Computed values

| Formula | Symmetry | Case | Theory | Result |
|---|---|---|---|---|
| ordered In0.5Ga0.5N | Cm | +1.6% axial strain along [100] at fixed cross-section | DFT (PBE) | mean distance to the nearest neighbour 2.034 Å; shortest distance from In to its first shell of neighbours 2.142 Å; longest distance from In to its first shell of neighbours 2.210 Å |
| Sn2PtSe6 | P-3m1 | +2.4% axial strain along [11-20] at fixed cross-section | PBE+D3(BJ) | mean distance to the nearest neighbour 2.660 Å; shortest distance from Sn to its first shell of neighbours 2.719 Å; longest distance from Sn to its first shell of neighbours 2.751 Å |
| NbS2 | - | sheet, -3% biaxial strain in its plane | DFT (PBEsol) | mean distance to the nearest neighbour 2.446 Å; height between the outermost atoms 3.174 Å; shortest distance from Nb to its first shell of neighbours 2.446 Å; longest distance from Nb to its first shell of neighbours 2.446 Å |
| GeCl2 | - | nanosheet | DFT (PBEsol) | mean distance to the nearest neighbour 2.667 Å; height between the outermost atoms 2.934 Å; lattice constant a 3.858 Å; mean distance from the Cl site to its 3 nearest neighbours 2.667 Å |
| AuGaSSe | - | nanosheet | DFT-LDA | mean distance to the nearest neighbour 2.415 Å; height between the outermost atoms 4.623 Å; lattice constant a 3.734 Å; mean distance from the Au site to its 4 nearest neighbours 2.452 Å |
| TiMoSe2Te2 | P-6m2 | on the lattice of WMoSe2Te2 | rev-vdW-DF2 | mean distance to the nearest neighbour 2.655 Å; mean distance from the Ti site to its 6 nearest neighbours 2.746 Å |
| Zr2Ga | I4/mcm | using the Zr2Ni cell parameters | DFT (PBEsol) | mean distance to the nearest neighbour 2.695 Å; mean distance from the Ga site to its 10 nearest neighbours 2.722 Å |
| AgInO2 | R-3m | using the NaInO2 cell parameters | DFT (PBE) | mean distance to the nearest neighbour 2.283 Å; mean distance from the Ag site to its 6 nearest neighbours 2.518 Å |
| WMoS3Se | Cm | sheared by +6.75% between the [001] and [010] axes | r2SCAN+D3(BJ) | mean distance to the nearest neighbour 2.398 Å; shortest distance from Mo to its first shell of neighbours 2.374 Å; longest distance from Mo to its first shell of neighbours 2.528 Å |
| Tl12NFBr8 | P4/m | sheared by +4.5% between the [001] and [100] axes | DFT (PBE) | mean distance to the nearest neighbour 2.935 Å; shortest distance from Br to its first shell of neighbours 3.245 Å; longest distance from Br to its first shell of neighbours 3.567 Å |
| NaNbS2 | P6_3/mmc | using the NaNbSe2 cell parameters | DFT (PBE) | mean distance to the nearest neighbour 2.687 Å; mean distance from the S site to its 3 nearest neighbours 2.573 Å |
| Zr3Ag | Pm-3m | biaxially strained by -1.5% in the (001) plane, cell otherwise fixed | DFT (PBEsol) | mean distance to the nearest neighbour 3.026 Å; shortest distance from Ag to its first shell of neighbours 3.026 Å; longest distance from Ag to its first shell of neighbours 3.049 Å |